DFT results

Within r2SCAN, orthorhombic YZr₅Si₅O₂₀(PO₄) (space group C222, #21) is found to have a hole effective mass along the b axis of 2.2 m_0 and a hole effective mass along a of 8.4 m_0. Mg8Ag (space group I4/mmm) was studied in r2SCAN, where its ρ equals 2.61 g/cm³. Within HSE06, monoclinic SrCa₃Sn₄O₁₂ (space group Pm, #6) is found to have a theoretical band gap of 3.98 eV. Within r2SCAN, pekovite (SrSi₂B₂O₈) is found to have an average QTAIM atomic volume of Sr of 17.2 Å3, an average QTAIM atomic volume of Si of 2.7 Å3, an average QTAIM atomic volume of B of 1.1 Å3 and an average QTAIM atomic volume of O of 14.9 Å3. Within r2SCAN+rVV10, rhombohedral Zr₅P₂S₄ (space group R3̄m, #166) is found to have an occupation n_4d per Zr atom of 3.1, an occupied Zr 4d band center relative to the Fermi level of -3.44 eV, an occupation n_3p per P atom of 3.7, an occupied P 3p band center relative to the Fermi level of -4.24 eV, an occupation n_3p per S atom of 4.5 and an occupied S 3p band center relative to the Fermi level of -4.32 eV. tetragonal Fe₂TiGe (space group P4/mmm, #123) was studied in r2SCAN, where its N(E_F) equals 0.47 per eV per atom. SrMg5Pd2 (space group Immm) was studied in r2SCAN, where its R(450 nm) equals 69 %, its R(550 nm) equals 79 %, its R(633 nm) equals 81 % and its R(650 nm) equals 82 %. rhombohedral Ca₃Pt₈Bi (space group R3m, #160) was studied in r2SCAN, where its N(E_F) with SOC equals 0.53 per eV per atom. monoclinic KTlCO₃ (space group C2/c, #15) was studied in HSE06, where its theoretical minimum vertical gap between the valence and conduction bands equals 4.66 eV, its theoretical band gap with SOC equals 4.33 eV and its theoretical E_g^dir (with SOC) equals 4.47 eV. Within r2SCAN, Zr2Rh3Al9 (space group C2/c) is found to have an occupation n_4d per Zr atom of 3.2, an occupied Zr 4d band center relative to the Fermi level of -2.55 eV, an occupation n_4d per Rh atom of 8.5, an occupied Rh 4d band center relative to the Fermi level of -3.74 eV, an occupation n_3p per Al atom of 2.1 and an occupied Al 3p band center relative to the Fermi level of -4.13 eV. Within r2SCAN, monoclinic Ti₅TaN₆ (space group C2/m, #12) is found to have a R(450 nm) of 45 %, a R(550 nm) of 82 %, a R(633 nm) of 89 % and a R(650 nm) of 90 %. Within r2SCAN, Ca2ZnOsO6 (space group P21/c) is found to have an average Ca Bader charge of 1.61 e, an average Zn Bader charge of 1.41 e, an average Os Bader charge of 2.51 e and an average O Bader charge of -1.19 e. monoclinic C₇H₁₀O₆ (space group P2₁, #4) was studied in r2SCAN+rVV10, where its hole effective mass along the b axis equals 27 m_0. LiBaLuSe3 (space group Cmcm) was studied in r2SCAN+rVV10, where its electron effective mass along [100] equals 0.28 m_0, its electron effective mass along [010] equals 0.55 m_0 and its electron effective mass along the c axis equals 0.77 m_0. Within r2SCAN+rVV10, tetragonal Cd₂SiTe₄ (space group I4̄2m, #121) is found to have an electron effective mass of 0.86 m_0. tetragonal Rb₃Li₂GaMo₄O₁₆ (space group I4̄2d, #122) was studied in r2SCAN shifted to the HSE06 gap, where its direct absorption edge (α = 1 μm⁻¹) equals 5.70 eV, its theoretical absorption onset relative to the band gap equals 0.06 eV, its direct absorption edge (α = 10 μm⁻¹) equals 5.93 eV, its absorption coefficient at 589 nm from direct transitions equals 0.00 per μm and its ideal solar cell efficiency η (thickness L = 0.5 μm, direct absorption) equals 0.0 %. monoclinic ZnMnGe₂O₆ (space group P2₁/c, #14) was studied in r2SCAN+U, where its electron effective mass equals 0.35 m_0. tetragonal DyPt₂Ge₂ (space group P4/nmm, #129) was studied in r2SCAN (remark: 4f levels left out), where its theoretical band gap equals 0.00 eV. tetragonal HoAgS₂ (space group P4₁2₁2, #92) was studied in r2SCAN (remark: 4f levels left out), where its energy above the ground-state hull equals 0.0 meV atom⁻¹ and its ρ equals 6.26 g/cm³. Within r2SCAN, orthorhombic YIr₂In₅ (space group Immm, #71) is found to have an occupation n_4d per Y atom of 1.8, an occupied Y 4d band center relative to the Fermi level of -2.28 eV, an occupation n_5d per Ir atom of 8.2, an occupied Ir 5d band center relative to the Fermi level of -2.39 eV, an occupation n_5s per In atom of 1.0 and an occupied In 5s band center relative to the Fermi level of -6.10 eV. Within r2SCAN+rVV10, C13H16AgClN2 (space group P-1) is found to have an effective electron mass at 17° to the [11̄0] direction of 4.5 m_0, an effective electron mass at 12° to the [111̄] direction of 14 m_0 and an effective electron mass at 20° to the c direction of 17 m_0. orthorhombic NaLaGa₄S₈ (space group Fddd, #70) was studied in r2SCAN shifted to the HSE06 gap, where its real part of the refractive index for E ∥ a at 589 nm equals 2.47, its real part of the refractive index for E ∥ b at 589 nm equals 2.38 and its refractive index n_c at 589 nm equals 2.32. Within r2SCAN, hexagonal ZnS (space group P6₃mc, #186) is found to have a C11 of 130 GPa, a C12 of 60.2 GPa, a C13 of 45.2 GPa, a C33 of 146 GPa and a C44 of 30.9 GPa. Within HSE06, monoclinic CsTl₅Br₆ (space group C2/m, #12) is found to have a theoretical band gap of 3.31 eV.